1. melt-quenched amorphous Ge<sub>0.3333</sub>O<sub>0.6667</sub>, holes trapped by the film itself: HSE06 (remark: this method missed its lab check; a learned potential made the glass) standard deviation over sites of the vertical level above valence band (charge +1 to 0) 0.25 eV